1. K2ZrF6 in P-62m: mBEEF (remark: doubtful: it includes the strain energy of another functional's geometry) ΔEf -3.61 eV per atom
2. Ba4SiI4 in #12: DFT (LDA) (remark: doubtful: it includes the strain energy of another functional's geometry) ΔEf -1.73 eV per atom
3. LaZn2SbAs in P4/nmm: AM05 (remark: doubtful: it includes the strain energy of another functional's geometry) ΔEf -0.46 eV per atom
4. Cs2KHfOF5 in I4mm: SevenNet-l3i5+D3(BJ) (machine-learned potential) ΔEf -3.26 eV per atom
5. Sn2Si3 in #74: LAK (remark: doubtful: it includes the strain energy of another functional's geometry) ΔEf 0.21 eV per atom
6. Hf3PtS7Se in #156: SCAN (remark: doubtful: it includes the strain energy of another functional's geometry) ΔEf -1.45 eV per atom
7. SnPtS3Te in #156: vdW-DF3-opt1 (remark: doubtful: it includes the strain energy of another functional's geometry) ΔEf -0.33 eV per atom
8. LaTlS2 in #74: DFT-PBEsol ΔEf -1.41 eV per atom
9. AuIn2AsS2 in I-4m2: optB88-vdW ΔEf -0.31 eV per atom
10. IrCo2GeSi2 in #38: DFT-HSE06 (remark: doubtful: it relaxed to a cell whose proportions differ from the given one's by over 8%) ΔEf -0.23 eV per atom
11. Pb6Se5 in #12: DFT-r2SCAN ΔEf -0.51 eV per atom
12. MgSc2Te4 in R-3m: optB88-vdW ΔEf -1.18 eV per atom
13. Sc3NiGa3Ge2 in P-62m: DFT-HSE06 ΔEf -0.75 eV per atom
14. K3RbHgP2 in #160: DFT-PBEsol ΔEf -0.36 eV per atom
15. CaTiN2 in #141: DFT-r2SCAN ΔEf -1.43 eV per atom
16. ZnGa2O4 in #63: DFT (LDA) (remark: doubtful: it includes the strain energy of another functional's geometry) ΔEf -2.04 eV per atom
17. MgLi5 in #189: DFT-PBEsol ΔEf -0.02 eV per atom
18. InAlS2 in #140: RPA@r2SCAN ΔEf -1.11 eV per atom
19. Cd2ZnSb2 in #156: DFT-HSE06 ΔEf -0.02 eV per atom
20. PbCdSnTe3 in P3m1: DFT-PBEsol ΔEf -0.30 eV per atom
21. SnSTe in #8: SevenNet-0 (machine-learned potential) (remark: doubtful: it includes the strain energy of another functional's geometry) ΔEf -0.18 eV per atom
22. FePt12In3 in #123: mBEEF (remark: doubtful: it includes the strain energy of another functional's geometry) ΔEf -0.38 eV per atom
23. KHI2 in #166: DFT-r2SCAN ΔEf -0.94 eV per atom
24. ZnIrF6 in #148: SevenNet-l3i5 (machine-learned potential) ΔEf -1.81 eV per atom
25. K2CaMnV2O8 in #164: DFT-r2SCAN ΔEf -2.61 eV per atom
26. Sn3SeTe2 in #139: DFT-PBEsol ΔEf -0.32 eV per atom
27. ScO2 in #141: r2SCAN+rVV10 ΔEf -2.69 eV per atom
28. AuPd2SnBi in #156: DFT-HSE06 (remark: doubtful: it includes the strain energy of another functional's geometry) ΔEf -0.08 eV per atom
29. RbNa2Au3BiAs in R3m: DFT-HSE06 ΔEf -0.42 eV per atom
30. W2GaC in #160: DFT (LDA) ΔEf 0.00 eV per atom
31. TiTaGe2Si2 in #22: DFT-PBEsol ΔEf -0.50 eV per atom
32. Cu2InSn in Cmmm: DFT (LDA) (remark: doubtful: it includes the strain energy of another functional's geometry) ΔEf 0.21 eV per atom